Computed values

ZnTe:P ([P] = 10^17.65 cm⁻³, growth temperature 450 °C, anion share 0.35) was studied in HSE (33% exact exchange) defect energies in mass action, where its common logarithm of the number of holes per cubic centimeter equals 17.56.
Within PBE, the (001) surface plane of lithium barium lanthanum germanide (Li2BaLaGe3) [#63] is found to have a specific surface energy of 0.64 J m-2.
CsPt5GaTe2 [P4/mmm] was studied in r2SCAN+rVV10, where its cell volume per atom equals 21.9 Å3/atom.
K2TeCl6 [#14] was studied in HSE06, where its theoretical VBM–CBM gap equals 3.43 eV.
Within RPBE, the (121) surface of Pd4In [I4/m] is found to have an O adsorption energy (RPBE) of 1.73 eV, an adsorption energy of OH calculated with the RPBE functional of 0.81 eV and a RPBE-calculated ΔE_ads(O) − ΔE_ads(OH) of 0.91 eV.
a 22-micron zincblende GaN film with a doping level of 2 x 10^15 cm^-3 was studied in PBEsol, where its energy relative to the phase-separated binaries equals 6.5 meV atom⁻¹.
potassium barium tin telluride (K2BaSnTe4) [#121] was studied in r2SCAN+rVV10, where its magnetic moment per atom equals 0.00 μ_B/atom.
potassium gallium iodide (KGaI2) [#63] was studied in HSE06, where its theoretical VBM–CBM gap equals 2.59 eV.
Within our DFT code (r2SCAN), the Al electrode separated from the Si(110) substrate by 2 AlP planes is found to have an electron barrier Φe of 1.06 eV.
Within r2SCAN, LiPbF3 [Amm2] is found to have a shear modulus G of 19 GPa and an elastic modulus of 49 GPa.
gamma-CsPbCl3 was studied in G0W0@r2SCAN, where its theoretical electronic energy gap Eg in the G0W0 approximation equals 4.34 eV.
RbGeBr3 [R3m] was studied in r2SCAN+rVV10, where its mass per unit volume equals 3.93 g cm⁻³, its E_compound − E_competing phases equals 20 meV atom⁻¹ and its cohesive energy equals 3.04 eV per atom.
Within PET-MAD, the (10-12) surface plane of lanthanum palladium phosphide (LaPdP) [#194] is found to have a MLIP molecular adsorption energy of CH4 (MLIP-relaxed structures) of -0.42 eV and a CH4 dissociation final-state energy EFS (adjacent fragments, ML potential energies and geometries) of 0.23 eV.
Within VASP (PBEsol with hybrid band edges), SiGe:Ga,As (20% Ge, N_Ga = 10^19.15 cm⁻³, N_As = 10^19.1 cm⁻³, T_growth = 700 °C) is found to have a common logarithm of the number of holes per cubic centimeter of 18.19, an acceptor level above the valence band maximum of 0.0361 eV and a solute supersaturation Δμ of -0.0658 eV.
the Sc-Pd compound ScPd3 [#194] was studied in r2SCAN, where its magnetic moment per atom equals 0.00 μ_B/atom.
Within r2SCAN (on a learned potential's structures, which DFT didn't relax again where its forces were small, with any size correction from that potential's own relaxations), Ca2Sb2O7 [Imma] (ion: Cu, by: interstitial, directions: 1) is found to have a diffusion barrier for interstitial Cu of 0.82 eV.
Within r2SCAN, Zn2ThGe4O12 [#125] is found to have a cell volume per atom of 12.4 Å3/atom.
InSe:Zn ([Zn] = 10^16.55 cm⁻³, growth temperature 550 °C, anion share 1) was studied in VASP (PBEsol with hybrid band edges), where its common logarithm of the number of holes per cubic centimeter equals 1.758.
Within r2SCAN, BaNb2O3(PO4)2 [#155] is found to have a formation energy per atom of -2.87 eV per atom.
Within PBE, Nb2Ni3Pt10 [C2/m] is found to have a mass per unit volume of 17.07 g cm⁻³, an E_compound − E_competing phases of 79 meV atom⁻¹, a cohesive energy of 5.91 eV per atom and a DOS(EF) of 0.87 per eV per atom.
hafnium germanide (Hf2Ge) [#140] was studied in r2SCAN, where its formation energy per atom equals -0.72 eV per atom.
Na2CoIrS4 [P-3m1] was studied in r2SCAN+rVV10, where its magnetic moment per atom equals 0.00 μ_B/atom.
PaON [P4/nmm] was studied in TASK, where its theoretical difference between the minimum direct gap and the fundamental gap with the TASK functional equals 0.56 eV.
+0.3%-strained GaSb with one Al atom knocked off its site was studied in VASP (LDA), where its barrier for return to the original site equals 0.304 eV and its relaxation volume ΔV per pair equals -9.19 Å^3.